Calculated properties

crystal  system  theory  remark  result
indium zinc oxide (amorphous, 5 In per 1 Zn)  O atom (bonded to 3 In and 1 Zn; 2.95 Å from the defect) at an O vacancy holding two H (charge 0; as two H on metals; the missing O was bonded to 2 In and 1 Zn; nearest metals Zn at 2.0 Å, In at 2.2 Å, In at 2.5 Å, Zn at 2.7 Å and In at 3.5 Å)  r²SCAN  such values missed their lab check; a learned potential made the glass; includes a lasting rearrangement of the glass  NQCC C_Q for ¹⁷O -3.16 MHz; η (EFG) 0.53
glassy Ga2O3  O atom (bonded to 3 Ga; 3.78 Å from the defect) at an O vacancy holding one H (charge -1; as H on metal; the missing O was bonded to 3 Ga; nearest metals Ga at 1.5 Å, Ga at 1.7 Å, Ga at 2.0 Å, Ga at 3.1 Å and Ga at 3.3 Å)  r²SCAN  such values missed their lab check; a learned potential made the glass; metals trap two of the electrons  NQCC C_Q for ¹⁷O 6.77 MHz; η (EFG) 0.29
amorphous In-Ga-Zn oxide (In:Ga:Zn = 1:3:6)  O atom (bonded to 1 In, 1 Ga and 1 Zn at 1.81 to 2.13 Å), defect-free, quenched sample 5  HSE06 on r²SCAN geometries  such values missed their lab check; a learned potential made the glass; the sign means little, as η is near 1  NQCC C_Q for ¹⁷O -4.00 MHz
a-InGaZnO4 (cooling rate 3 K/ps)  O atom (bonded to 1 In, 1 Ga and 2 Zn; 3.35 Å from the defect) at interstitial H (charge +1; as a hydroxyl; nearest metals Ga at 2.3 Å, Ga at 2.6 Å, In at 2.8 Å, Zn at 2.9 Å and In at 3.0 Å)  LAK on r²SCAN geometries  such values missed their lab check; a learned potential made the glass; includes a lasting rearrangement of the glass  NQCC C_Q for ¹⁷O -2.06 MHz
amorphous In-Ga-Zn oxide (In:Ga:Zn = 1:4:1)  O atom (bonded to 2 Ga and 2 Zn; 2.93 Å from the defect) at an O vacancy (charge 0; the missing O was bonded to 1 In, 1 Ga and 2 Zn; nearest metals Zn at 1.7 Å, In at 1.7 Å, Zn at 1.8 Å, Ga at 2.4 Å and Ga at 3.6 Å)  HSE06 on r²SCAN geometries  such values missed their lab check; a learned potential made the glass  NQCC C_Q for ¹⁷O -1.77 MHz
gallium zinc oxide (amorphous, 1 Ga per 2 Zn)  O atom (bonded to 1 Ga and 2 Zn; 3.38 Å from the defect) at interstitial H (charge -1; as H on metal; nearest metals Zn at 1.7 Å, Zn at 1.7 Å, Zn at 2.6 Å, Ga at 2.7 Å and Zn at 2.7 Å)  HSE06 on r²SCAN geometries  such values missed their lab check; a learned potential made the glass; usually not the lowest form at this charge  NQCC C_Q for ¹⁷O 5.09 MHz
glassy In2O3  O atom (bonded to 4 In; 3.11 Å from the defect) at an O vacancy with one H 2.1 Å away (charge -1; as H on metal; the missing O was bonded to 3 In; the metals nearest to the vacant site are In at 1.6 Å, In at 1.8 Å, In at 2.1 Å, In at 3.6 Å and In at 3.8 Å)  LAK on r²SCAN geometries  such values missed their lab check; a learned potential made the glass; it may ionize in a larger cell; metals trap two of the electrons, and in HSE06 such forms are almost never as stable as charge +1  NQCC C_Q for ¹⁷O 2.23 MHz
amorphous Ga-Zn oxide (Ga:Zn = 2:1)  O atom (bonded to 2 Ga and 1 Zn; 2.59 Å from the defect) at interstitial H (charge -1; as H on metal; nearest metals Ga at 1.6 Å, Zn at 2.1 Å, Ga at 2.3 Å, Ga at 2.9 Å and Ga at 3.1 Å)  HSE06 on r²SCAN geometries  such values missed their lab check; a learned potential made the glass; usually not the lowest form at this charge; includes a lasting rearrangement of the glass  NQCC C_Q for ¹⁷O 3.49 MHz
indium gallium oxide (amorphous, 1 In per 2 Ga)  O atom (bonded to 1 In and 2 Ga at 1.85 to 2.11 Å), defect-free, melt-quenched sample 8  HSE06 on r²SCAN geometries  such values missed their lab check; a learned potential made the glass  NQCC C_Q for ¹⁷O 4.94 MHz
indium gallium oxide (amorphous, 1 In per 1 Ga)  O atom (bonded to 3 In at 2.07 to 2.19 Å), defect-free, melt-quenched sample 5  HSE06 on r²SCAN geometries  such values missed their lab check; a learned potential made the glass  NQCC C_Q for ¹⁷O 6.03 MHz
indium gallium oxide (amorphous, 1 In per 5 Ga)  O atom (neighbours Ga at 1.87 Å (which has 5 O), Ga at 1.97 Å (4 O), In at 2.03 Å (6 O); 3.56 Å from the defect) at an O vacancy (charge 0; the missing O was bonded to 4 Ga; nearest metals Ga at 1.9 Å, Ga at 1.9 Å, Ga at 2.4 Å, Ga at 2.8 Å and Ga at 3.1 Å)  HSE06 on r²SCAN geometries  such values missed their lab check; a learned potential made the glass; includes a lasting rearrangement of the glass  NQCC C_Q for ¹⁷O 4.89 MHz; η (EFG) 0.54
amorphous In-Ga-Zn-O (In:Ga:Zn = 2:3:1)  O atom (bonded to 1 In and 2 Ga; 2.68 Å from the defect) at an O vacancy (charge +2; the missing O was bonded to 1 In and 2 Ga; nearest metals In at 2.0 Å, Ga at 2.3 Å, Ga at 2.5 Å, Ga at 3.5 Å and Ga at 3.7 Å)  r²SCAN  such values missed their lab check; a learned potential made the glass; includes a lasting rearrangement of the glass  NQCC C_Q for ¹⁷O 3.62 MHz; η (EFG) 0.85
indium gallium oxide (amorphous, 2 In per 1 Ga)  O atom (bonded to 3 In and 1 Ga at 1.83 to 2.26 Å) (the lower in coupling of 2 such), defect-free, melt-quenched sample 3  HSE06 on r²SCAN geometries  such values missed their lab check; a learned potential made the glass  NQCC C_Q for ¹⁷O -3.37 MHz
gallium zinc oxide (amorphous, 1 Ga per 5 Zn)  O atom (bonded to 4 Zn; 2.38 Å from the defect) at interstitial H (charge -1; as a hydroxyl; nearest metals Zn at 2.2 Å, Zn at 2.4 Å, Zn at 2.4 Å, Zn at 2.4 Å and Zn at 2.8 Å)  HSE06 on r²SCAN geometries  such values missed their lab check; a learned potential made the glass; it may ionize in a larger cell; metals trap two of the electrons, and in HSE06 such forms are almost never as stable as charge +1; includes a lasting rearrangement of the glass; the sign means little, as η is near 1  NQCC C_Q for ¹⁷O -1.30 MHz
amorphous In-Ga-Zn-O (In:Ga:Zn = 3:2:1)  O atom (bonded to 2 In and 1 Ga; 3.16 Å from the defect) at an O vacancy (charge 0; the missing O was bonded to 1 In and 2 Ga; nearest metals In at 1.7 Å, Ga at 1.8 Å, Ga at 2.6 Å, Ga at 3.1 Å and In at 3.8 Å)  LAK on r²SCAN geometries  such values missed their lab check; a learned potential made the glass  NQCC C_Q for ¹⁷O 3.70 MHz
amorphous Ga-Zn oxide (Ga:Zn = 1:1)  O atom (bonded to 1 Ga and 2 Zn at 1.82 to 1.95 Å) (the higher in coupling of 2 such), defect-free, quenched sample 6  HSE06 on r²SCAN geometries  such values missed their lab check; a learned potential made the glass  NQCC C_Q for ¹⁷O 6.09 MHz